Calculations on a single Co adatom on Sb-substituted Ru(0001) (Sb in 1/4 of the top layer) with DFT-PBEsol (remark: not checked against measurements; the added element's arrangement is assumed) yield a lowest hopping diffusion barrier of 0.711 eV and an exchange diffusion barrier with a surface atom of 0.906 eV.